DFT results

compound  case  theory  remark  result
amorphous InGaZnO4 of low density (5.24 g/cm³)  O atom (bonded to 1 In, 2 Ga and 1 Zn; to 2 Ga and 1 Zn without the defect; 2.99 Å from the defect) at an O vacancy (charge 0; the missing O was bonded to 2 In and 1 Zn; nearest metals In at 1.6 Å, In at 1.7 Å, Zn at 2.2 Å, Ga at 3.2 Å and Zn at 3.3 Å)  r²SCAN  such values missed their lab check; a learned potential made the glass  ¹⁷O QCC (C_Q) 3.25 MHz; EFG asymmetry parameter η 0.60
a-In–Ga–Zn–O with cation ratio In:Ga:Zn = 4:1:1  O atom (bonded to 2 In and 1 Ga at 1.81 to 2.15 Å), defect-free, quenched sample 2  HSE06 on r2SCAN geometries  such values missed their lab check; a learned potential made the glass  ¹⁷O QCC (C_Q) 6.02 MHz
Ga₂O₃ in the amorphous phase  O atom (bonded to 3 Ga; 3.84 Å from the defect) at interstitial H (charge -1; as a hydroxyl; nearest metals Ga at 2.4 Å, Ga at 2.7 Å, Ga at 3.6 Å, Ga at 3.7 Å and Ga at 3.7 Å)  HSE06 on r2SCAN geometries  such values missed their lab check; a learned potential made the glass; metals trap two of the electrons, and in HSE06 such forms are almost never as stable as charge +1  ¹⁷O QCC (C_Q) 5.52 MHz
a-InZnO (In:Zn = 1:3)  O atom (bonded to 1 In and 4 Zn at 2.04 to 2.45 Å), defect-free, quenched sample 2  LAK on r2SCAN geometries  such values missed their lab check; a learned potential made the glass  ¹⁷O QCC (C_Q) -2.84 MHz